Simulation summary

Se4Sr2Zr [Cmmm] was studied in r2SCAN, where its magnetic moment equals 0.00 μB/atom.
Within r²SCAN+rVV10, antimony telluroiodide (SbTeI) [P3m1] is found to have a magnetic moment of 0.00 μB/atom.
ScTi4CoPd14 [P4/mmm] was studied in PBEsol, where its ρ equals 10.27 g/cm³, its energy relative to competing phases equals 45 meV/atom and its density of states at the Fermi level equals 0.25 per eV per atom.
Within r²SCAN+rVV10, La2Te5V [Pbam] is found to have a formation energy from the elements of -1.30 eV/atom.
NiZn3 [Pm-3m] was studied in r2SCAN, where its formation energy from the elements equals -0.16 eV/atom.
Within r²SCAN+rVV10, As4GaInMn3 [R3m] is found to have a volume of 19.9 A^3/atom.
CuFeInO4 [P2/m] was studied in r²SCAN+U+rVV10, where its formation energy from the elements equals -1.49 eV/atom.
Within r2SCAN, CoFe7Rh6 [R-3] is found to have a volume of 13.1 A^3/atom.
Cs2NbTe5Ti2 [P-6m2] was studied in r2SCAN, where its elastic shear modulus equals 25 GPa and its modulus of elasticity in tension equals 63 GPa.
ZrWB4 [P6/mmm] was studied in r2SCAN, where its volume equals 9.4 A^3/atom.
Within r²SCAN+rVV10, InBS3 [P-1] is found to have a formation energy from the elements of -0.59 eV/atom.
Within r2SCAN, Ba3GeSe5 [I4/mcm] is found to have a formation energy from the elements of -1.73 eV/atom.
SrBi2Se4 [P21/m] (no spin) was studied in r2SCAN, where its formation energy from the elements equals -0.98 eV/atom.
Within r2SCAN, BGaMo [P-3m1] is found to have a magnetic moment of 0.00 μB/atom.
IO6Si3 [R-3m] was studied in G0W0@HSE06, where its minimum direct G0W0 band gap (HSE06 starting point) equals 5.33 eV and its minimum direct gap minus fundamental gap (G0W0 on HSE06) equals 0.00 eV.
Within r2SCAN, FeY2 [Pnma] is found to have a ρ of 5.17 g/cm³, an energy relative to competing phases of 191 meV/atom, an atomization energy per atom of 4.12 eV/atom and a density of states at the Fermi level of 0.79 per eV per atom.